Simulation summary

formula & symmetry & system & method & remark & result \\
\hline
B20 CoSi & - & - & GGA-PBEsol & - & calculated band gap 0.00 eV \\
monoclinic GaZrO$_{4}$ & No. 12 & - & r²SCAN & - & volume 12.4 Å³ per atom \\
tetragonal Ni$_{9}$Ge & No. 123 & double counting: fixed, bands: pbesol, kelvin: 600 & PBEsol+DMFT at 600 K with a fixed double counting, paramagnetic & - & paramagnet's gap by DMFT 0.0 eV; mass enhancement by DMFT 1.92; electronic heat capacity coefficient γ by DMFT, per formula unit 115.6 mJ/(mol K²); paramagnet's largest lasting local moment along one axis by DMFT 0.32 μB; largest instantaneous local moment along one axis by DMFT 1.05 μB \\
La2CoNi9 & Immm & - & r²SCAN & - & largest atomic moment 1.86 μB; magnetisation 0.32 T; size of the spin polarisation at Fermi level 55 %; lead of parallel spins over the best other order 131 meV per magnetic atom \\
tetragonal YCoGaTe$_{5}$ & No. 129 & - & r2SCAN+rVV10 & the magnetic order is undecided & net moment 0.00 μB per atom \\
tetragonal Sr$_{2}$Fe$_{3}$PoO$_{6}$ & No. 131 & - & r²SCAN & the magnetic order is undecided & net moment 0.00 μB per atom \\
trigonal Pt$_{2}$Cr$_{3}$O$_{7}$ & No. 143 & - & r²SCAN & - & largest atomic moment 2.38 μB; magnetisation 0.09 T; size of the spin polarisation at Fermi level 5 %; lead of parallel spins over the best other order -58 meV per magnetic atom \\
triclinic VSnAs$_{2}$ & No. 2 & - & r2SCAN+rVV10 & - & density 6.47 g/cm³; energy above competing phases 59 meV/atom; cohesive energy 3.95 eV/atom; states at Fermi level 0.27 per eV per atom \\
orthorhombic NbMnSi & No. 62 & - & PBEsol+DMFT at 600 K with a fixed double counting, paramagnetic & - & paramagnet's gap by DMFT 0.0 eV; largest instantaneous local moment along one axis by DMFT 2.55 μB; paramagnet's largest lasting local moment along one axis by DMFT 1.83 μB \\
cubic Rb$_{2}$SnIrO$_{6}$ & No. 225 & - & HSE & - & calculated least direct gap 1.50 eV; density 7.44 g/cm³ \\
monoclinic MnSn(PO$_{4}$)$_{2}$ & No. 11 & - & r2SCAN+U & - & shear modulus 39 GPa; Young's modulus 89 GPa \\
orthorhombic Al$_{2}$SnAs$_{2}$ & No. 31 & - & r2SCAN+rVV10 & - & net moment 0.00 μB per atom \\
trigonal Cr$_{2}$Mn & No. 164 & (10$\bar{1}$2) surface & r2SCAN+rVV10 & - & surface energy 2.27 J/m² \\
orthorhombic Mn$_{3}$TiN$_{3}$ & No. 36 & - & r²SCAN & - & energy of formation -0.86 eV per atom \\
monoclinic AlB$_{3}$C$_{3}$ & No. 12 & - & derived from diffusion Monte Carlo on cohesion (with LDA's fixed nodes) and from the RPA on formation and cohesion (on r2SCAN's orbitals) & - & shortfall of the RPA's cohesive energy 0.44 eV per atom \\
tetragonal LaBiOSeS & No. 129 & - & vdW-DF3-opt2 & - & energy of formation -1.86 eV per atom \\